Calculated properties

compound	symmetry	system	theory	remark	result
PbCl2-type CaF2	-	-3% uniaxial deformation along [010], cell otherwise fixed	r²SCAN	-	energy relative to the unstrained structure 5.879 meV per atom; uniaxial normal stress (compression negative) -4.404 GPa
monoclinic InLaLi2O4	No. 12	at a pressure of 10 GPa	GGA-PBEsol	-	average electron effective mass 0.40 m_e
tetragonal Ge2Si	No. 139	-	GFN1-xTB (tight binding)	doubtful: it relaxed to a cell whose proportions differ from the given one's by over 8%	bulk elastic modulus 42 GPa
monoclinic Mn3NRu	No. 5	-	GGA-PBEsol	not the ground state; doubtful: it includes the strain energy of another functional's geometry	formation enthalpy 0.11 eV atom⁻¹
monoclinic Hf2In2O7	No. 12	-	SevenNet-l3i5 (machine-learned potential)	doubtful: the cell is unstable against strain in DFT	bulk elastic modulus 107 GPa
AlB3N3P	Imm2	at 6 GPa	HSE06@PBE	-	calculated VBM–CBM gap 1.61 eV
InGe2TaTe8	Cm	+0.75% uniaxial strain along [010]	optB88-vdW	-	density of states within about 0.4 eV of the Fermi energy 0.332 states/eV per atom
trigonal C5GeSi6	No. 157	-	GGA-PBE	doubtful	average electron effective mass 0.32 m_e